First-principles data

a mean-field microkinetic model on r²SCAN+rVV10//rev-vdW-DF2 (worse than guessing on published processes) run on thermal ALD of Mo on Mo(110) from MoO2Br2, then CH3CH2OH, doses: 10 Pa for 2 s then 100 Pa for 10 s, with 5 s purges (remark: this model missed its lab check; saturation is unsure, as dense layers rebuild the surface; no growth of Mo; that may be false, as this functional puts deposition too far uphill) finished: net Mo growth per cycle (200 °C) = 0.00 atoms/nm², net Mo growth per cycle (300 °C) = 0.00 atoms/nm²
a mean-field microkinetic model on RPBE//rev-vdW-DF2 (worse than guessing on published processes) run on Mo3Si film grown by thermal ALD from successive MoF6, SiH4 and H2 exposures, in that order, on Si-terminated Mo3Si(110), doses: 10 Pa for 2 s then 100 Pa for 10 s then 100 Pa for 10 s, with 5 s purges (remark: this model missed its lab check; some by-products' volatility is assumed; saturation is unsure, as dense layers rebuild the surface; no growth of Mo3Si; that may be false, as this functional puts deposition too far uphill) finished: net Mo growth per cycle (100 °C) = 0.029 atoms/nm², net Si growth per cycle (100 °C) = 0.057 atoms/nm²
a mean-field microkinetic model on RPBE//rev-vdW-DF2 (worse than guessing on published processes) run on thermal ALD of MoSi2 on Si-terminated hexagonal MoSi2(10-11) from MoF6, then SiH3Cl, doses: 10 Pa for 2 s then 100 Pa for 10 s, with 5 s purges (remark: this model missed its lab check; some by-products' volatility is assumed; saturation is unsure, as dense layers rebuild the surface; self-limited growth, off the film's composition) finished: net Mo growth per cycle (400 °C) = 0.29 atoms/nm², net Si growth per cycle (400 °C) = 0.00 atoms/nm²